First-principles data

GeB31P32H (R3m, no. 160) (treated as non-magnetic) was studied in r2SCAN+rVV10, where its crystallographic density Dx equals 3.05 g/cm^3 and its E_coh per atom equals 5.26 eV/atom. Within r²SCAN, Ti3B2O (Cmmm) is found to have a crystallographic density Dx of 4.89 g/cm^3, an E_coh per atom of 6.41 eV/atom and a density of states at the Fermi energy of 0.364 per eV per atom.